First-principles data

Q: What does LAK on r²SCAN geometries give for a Ga atom (bonded to 4 O at 1.82 to 1.88 Å) in a-InGaZnO (In:Ga:Zn = 1:3:6) (quenched sample no. 5, free of defects) (remark: such values missed their lab check; a learned potential made the glass)?
A: The quadrupole coupling C_Q of ⁷¹Ga is -12.2 MHz.

Q: What does r²SCAN give for the Sb-for-Si substitution at the NiSi2(111)/3C-SiC(111) coincidence-lattice interface with Si/Si terminations (solute on the most compressed Si site, one per 1.13 nm², 9:13 cell match, 13.9° rotation, SiC strain 2.9% and 2.9%) (remark: not checked against measurements; an idealized interface, with no sites tried inside the SiC)?
A: The segregation energy from a substitutional site in bulk NiSi2 (negative if bound) is 0.47 eV.

Q: What does DD-r²SCAN + one-dimensional multiphonon theory with HSE06 coupling give for a Sb antisite on the Ga site in GaSb (net magnetization 0 μB (q = +2), 1 μB (q = +1)) (remark: other routes probably dominate; depends on where the coupling is taken; such values missed their lab check badly, and real capture can be far faster)?
A: The direct multiphonon capture cross-section at 300 K (hole capture at charge +1) is 9.9e-19 cm².

Q: What does HSE give for an O vacancy with added 2 H near the interface of orthorhombic Hf0.5Zr0.5O2(100) on amorphous Al2O3 (0.0 Å into the amorphous Al2O3 from interface 1) (remark: one site in one model)?
A: The net spin moment (charge state -1) is 1 μB and the largest Hirshfeld spin of one atom, on Zr (charge state -1) is 0.56 μB.

Task: estimate the r²SCAN on HSE06 geometries result for the F-Mg pair (F_i–Mg_Ga) in GaN (charge -1, spin 1/2, about Cs symmetry, nucleus: F with 1 Mg at 1.85 Å, part of the defect, 2.18 Å from the atom with the most spin).
Answer: net spin on the atom (in its Voronoi cell) 0.080 electrons

Task: estimate the r²SCAN molecular dynamics result for one impact of a neutral 25 eV H atom on bare TiN(100) (incident along the normal, aimed at a point 0.1 Å from the highest Ti atom, on a line that passes 0.10 Å from Ti 0.2 Å below the top and 0.10 Å from N 2.2 Å below the top, slab at 0 K, depths below the host's highest atom, negative above it) (remark: the pseudopotentials make the closest collision's repulsion too high; one trajectory, not a mean; leaves out the loss to the electrons, which may be larger).
Answer: kinetic energy of the slab (at 0.1 fs) 0.00 eV, kinetic energy of the slab (at 1 fs) 0.00 eV, kinetic energy of the slab (at 1.9 fs) 0.01 eV, kinetic energy of the slab (at 2.8 fs) 0.01 eV, kinetic energy of the slab (at 3.5 fs) 0.40 eV and kinetic energy of the slab (at 4.5 fs) 1.57 eV

Q: What does ωB97M-V/SMD//B3LYP-D4 give for the reaction of Si(NHSiH3)2F-NHSiH3 (cluster model of silicon nitride) with acetic acid in water that cleaves the Si-N bond (3 extra explicit H2O, [etchant] = 1 M, associative pathway) (remark: this method missed its lab check)?
A: The Gibbs energy of the reactant complex relative to the separated reactants (25 °C) is 26.7 kJ/mol, the Gibbs energy of the first transition state relative to the separated reactants (Si-O forms, 25 °C) is 54.3 kJ/mol, the Gibbs energy of the intermediate relative to the separated reactants (adduct, 25 °C) is 25.1 kJ/mol, the Gibbs energy of the second transition state relative to the separated reactants (Si-N breaks, 25 °C) is 39.9 kJ/mol and the Gibbs energy of the product complex relative to the separated reactants (25 °C) is -7.3 kJ/mol.

Task: estimate the HSE result for substitutional carbon (C_O) with additional hydrogen near the a-Al2O3/a-InGa3Zn2O8 heterointerface (z = 1.0 Å into amorphous InGa3Zn2O8, with z = 0 at interface 1) (remark: one site in one model; its depth differs with its charge).
Answer: net spin moment (charge state +5) 0.00 μB

Task: estimate the optB86b-vdW on r²SCAN geometries result for Na migration by the vacancy mechanism in Mo3Al in Pm-3n (on Mo's site, paired with a vacancy of Mo) (remark: not checked against measurements; an upper bound; activation energies built on it missed their lab check).
Answer: migration barrier (along [010]) 3.83 eV, upper bound on the migration barrier (in all three dimensions) 4.41 eV and top of the highest hop in which the guest moves (above the lowest guest-vacancy pair) 2.07 eV

Task: estimate the harmonic transition-state theory on r²SCAN+rVV10//rev-vdW-DF2 result for dissociation of adsorbed Hf(CH3O) into Hf* and CH3O* on Hf/N-terminated HfN(100) (remark: the same calculation in rev-vdW-DF2 missed its lab check on barriers).
Answer: log10 of the forward rate constant in s⁻¹ (200 °C) -2.1, log10 of the forward rate constant in s⁻¹ (300 °C) 0.5, log10 of the forward rate constant in s⁻¹ (400 °C) 2.2 and log10 of the backward rate constant in s⁻¹ (300 °C, per site at unit coverages) 6.1

Q: What does HSE06 (relaxed in HSE06) give for O interstitial in 3:2:1 (In:Ga:Zn) amorphous In-Ga-Zn oxide (site where the defect resides as a peroxide in charge state 0, first O coordinated by In (2.11, 2.34, 2.56 Å), second O by In (2.17, 2.26, 2.31 Å)) (remark: a learned potential made the glass; not checked against measurements, and a related check on crystals missed; one site in one model; a lower form exists; includes a lasting rearrangement of the glass)?
A: The transition level below conduction band (-1/-2) is 1.22 eV, the transition level above valence band (0/-2) is 1.61 eV and the transition level above valence band (-1/-2) is 1.37 eV.

Q: What does harmonic transition-state theory on rev-vdW-DF2 give for the elementary step NH3* → NH2* + H* on I-covered Mo(321) with 6.3 preadsorbed I atoms per nm² (slab cell with a surface area of 1.11 nm²) (remark: this method missed its lab check on clean surfaces' barriers; the barrier may be too high, as the path starts above the reactants' lowest state; the layer rearranges into a higher form than its reference, and a lower one may exist; any barrier to entering the layer is left out)?
A: The log10 of the reaction probability per collision from the gas (300 °C, if the layer doesn't block it) is -3.1.